Calculated properties

With binary-encounter-Bethe (BEB) theory on Hartree-Fock orbitals with an ωB97M-V threshold, we obtain for gaseous LaCl2(OEt) (name: dichloro(ethoxo)lanthanum) (remark: not checked against measurements) a peak electron-impact TICS of 18.0 Å² and an electron energy at the peak of the ionisation cross section of 74 eV.

With HSE06 ΔSCF on r²SCAN+rVV10 geometries, we obtain for a V atom (in C3H8O2V; bonded to 2 O and H, and to O of the surface) of the adsorbed product of the step O-VO(OiPr)2* → O-VHO(OiPr)* + Me2C=O (earlier: VO(OiPr)3 binds at O-H and loses OiPr as iPrOH) on α-cristobalite SiO₂(101) with 4.9 Q³ silanols/nm² (adsorbate coverage of 0.61 per nm²) (remark: not checked against measurements; the product may have lower forms; less sure, as electrons probably drifted into a level that the hole pulls down; less sure for a transition metal in a compound) a core-level V 2p3/2 binding-energy shift (relative to V bonded to 4 O in gaseous VO(OiPr)3) of 0.22 eV.

Calculations on a Ga atom (with a share of the trapped electrons; neighbours O at 1.87, 1.87 and 2.04 Å; nearest metal Zn at 2.40 Å; 1.45 Å from the defect) at an O vacancy with one H 2.7 Å away (charge -1; as H on metal; the missing O was bonded to 1 Ga and 2 Zn; the metals nearest to the vacant site are Ga at 1.4 Å, Zn at 1.8 Å, Ga at 2.9 Å, Zn at 3.4 Å and Ga at 3.7 Å) in a-InGaZnO₄ at a low density of 5.53 g/cm³ with r2SCAN meta-GGA (remark: such values missed their lab check; a learned potential made the glass; metals trap two of the electrons, and in HSE06 such forms are almost never as stable as charge +1) yield a ⁷¹Ga quadrupole coupling C_Q (eQV_zz/h) of -29.7 MHz and an asymmetry parameter of the nuclear quadrupole interaction of 0.80.

Calculations on the fragmentation of surface-bound Ni(cyclo[CCHCHCHCH])(CH₂CHCH₂) into Ni(CH₂CHCH₂) and cyclo[CCHCHCHCH] adsorbates on aluminum-terminated Ni₂Al₃(10-11) with r²SCAN+rVV10//rev-vdW-DF2 (remark: the same calculation in rev-vdW-DF2 missed its lab check; an adsorbate's ring lies on the surface, and has nearly left its metal) yield a forward barrier Ea,fwd, referenced to the adsorbed reactant of 0.52 eV.

Calculations on La:ZrO₂ in the antipolar Pbca phase, 6.25 cation% La, with compensating V_O on 1.56% of O sites (coherent with the (111) plane of the polar phase at 0% biaxial strain, in its own most stable orientation, one SQS supercell (Zr₃₀La₂O₆₃)) with r²SCAN+rVV10 (remark: not checked against measurements) yield an energy referenced to the polar Pca21 film of -6.6 meV per formula unit.

With r2SCAN meta-GGA, we obtain for interstitially incorporated Ni in amorphous Zn₂SiO₄ (net charge 0, mean of per-cell minimum-energy sites) (remark: this method missed its lab check; a learned potential made the glass; charge or spin leaves the guest in some cells) a nearest-neighbor distance of Ni of 1.84 Å.

Calculations on an I atom (bonded to Hf; accepting an H bond from N; one of 4 alike) of intact adsorbed HfI4 on fully NH-covered TiN(111), with NH on the N sites that continue the bulk lattice (adsorbate coverage of 1.08 per nm²) with PBEsol ΔSCF on r²SCAN+rVV10 geometries (remark: its lab check passed, but had no case like this; an idealized termination) yield an I 3d5/2 BE (vs. EF, one-point calibration to experiment) of 618.68 eV.

With r2SCAN meta-GGA, we obtain for an O atom (bonded to 1 In and 2 Ga at 1.81 to 2.11 Å) in amorphous oxide with a metal composition of In:Ga:Zn = 2:3:1 (pristine structure from quench run 6) (remark: such values missed their lab check; a learned potential made the glass) a ¹⁷O quadrupole coupling C_Q (eQV_zz/h) of 4.29 MHz and an asymmetry parameter of the nuclear quadrupole interaction of 0.56.